DFT results

We ran HSE06 on the tetragonal EuCuOSe(100) surface (P4/nmm) (5.9-Å-thick slab) and found that its work function is 4.15 eV. When the orthorhombic CaMgSb₂(100) surface (Pmmn) (10.9-Å-thick slab) is calculated with r²SCAN, the work function is 4.10 eV. When the tetragonal CaIr₄Si₂(001) surface (P4₂/mnm) (5.7-Å-thick slab) is calculated with r²SCAN, the work function is 4.63 eV. When the tetragonal CoAgCu₄(110) surface (P4mm) (7.3-Å-thick slab) is calculated with r²SCAN, the work function is 4.41 eV. When the tetragonal Mg₅Rh₄In(110) surface (P4/mmm) (4.4-Å-thick slab) is calculated with HISS, the work function is 3.94 eV. We ran GGA-PBEsol on the (10-10) surface of LuAgSn (P63mc) (8.0 Å film) and found that its work function is 4.60 eV. We ran r²SCAN on a (010)-oriented film of Pt₂B (around 8 angstroms thick, outermost platinum swapped out for gold) and found that its work function is 4.81 eV. When the monoclinic Sr₂InSn(100) surface (P2₁/m) (6.2-Å-thick slab) is calculated with GGA-PBEsol, the work function is 3.09 eV. When an isolated sheet of trigonal NbSn₂S₆ (P-31m) (3-layer slab) is calculated with r²SCAN+D3(BJ) (remark: doubtful: the cells may differ in a second way, such as a distortion that only some of them made, so their differences needn't come from the stated change), the work function is 6.06 eV. We ran GGA-PBEsol on the (010) surface of ScTa2Ru (Immm) (6.7 Å film) and found that its work function is 4.44 eV. We ran TASK on the rhombohedral VB₃(11-20) surface (R-3m) (7.3-Å-thick slab) and found that its work function is 4.51 eV. We ran r²SCAN on the tetragonal Mn₂FePtNi₂(110) surface (P4mm) (3.8-Å-thick slab) and found that its work function is 4.49 eV. We ran GGA-PBEsol on Cd substituting for Bi (site 2 of 4) in a sheet of Bi4Sb2S2Te7 (12.5% Cd) (remark: doubtful) and found that its work function is 5.39 eV. We ran r²SCAN on the (10-10) surface of Rh2Au3Zn4 (P-3m1) (14.8 Å film) and found that its work function is 4.62 eV. We ran r²SCAN on the hexagonal Zn₄Al₃(0001) surface (P6₃/m) (4.6-Å-thick slab) and found that its work function is 4.25 eV. We ran r²SCAN on the tetragonal Zr₄Ag(101) surface (I4/mmm) (9.4-Å-thick slab) and found that its work function is 3.37 eV. We ran HSE06 on a neutral S vacancy (next to 1 Ta) in a sheet of TaSnPtS6 (27-atom cell) (remark: doubtful) and found that its work function is 5.04 eV. We ran r²SCAN on a (101) film of Pt4Ag (about 10 Å thick ({531} on the underlying cubic axes), with Ni for the outermost Pt) (remark: doubtful) and found that its work function is 4.69 eV. We ran MS1 on the tetragonal Ti₅S₄(110) surface (I4/m) (6.6-Å-thick slab) and found that its work function is 3.39 eV. We ran r²SCAN on a gallium dopant on a silicon site in a sheet of silicon disulfide (4.17% Ga-doped) and found that its work function is 6.64 eV. We ran GGA-PBEsol on the tetragonal Hf₂Rh₂Au(101) surface (P4/mbm) (10.3-Å-thick slab) and found that its work function is 3.84 eV. When an isolated sheet of triclinic AgP₂F₁₂ (P-1) (2-layer slab) is calculated with r²SCAN+D3(BJ), the work function is 9.83 eV. When the tetragonal TiNb(110) surface (I4/mmm) (11.4-Å-thick slab) is calculated with GGA-PBEsol, the work function is 3.56 eV. We ran r²SCAN on a (100)-oriented film of Rh₄Ni₅ (approximately 8 Å thick, {110} in cubic notation, with cobalt replacing the outermost nickel) (remark: doubtful) and found that its work function is 4.31 eV. When the tetragonal Mg₄AgGa₅(110) surface (P4/mmm) (8.4-Å-thick slab) is calculated with GGA-PBEsol, the work function is 3.98 eV. When a (001)-oriented film of Mg₄In₅Ga (about 14 Å thick, orientation given in the ordered crystal's axes, with mercury in place of the outermost indium) is calculated with LDA, the work function is 4.13 eV. We ran r²SCAN on the tetragonal Pt₈In(100) surface (I4/mmm) (8.4-Å-thick slab) and found that its work function is 5.23 eV. We ran r²SCAN on the monoclinic Zn₂Ga₂Al₃(100) surface (C2/m) (5.7-Å-thick slab) and found that its work function is 4.25 eV. When the (111) surface of Cu2P (Fm-3m) (12.5 Å film) is calculated with GGA-PBEsol, the work function is 4.75 eV. We ran HISS on the (001) surface of PdSbF6 (Fm-3m) (4.2 Å film) and found that its work function is 6.50 eV. When the tetragonal Sc₅Ru₄Rh(101) surface (P4/mmm) (9.3-Å-thick slab) is calculated with optB88-vdW, the work function is 3.86 eV. We ran r²SCAN on a (001) film of YScSb2 (about 8 Å thick ({110} on the underlying cubic axes)) and found that its work function is 3.95 eV.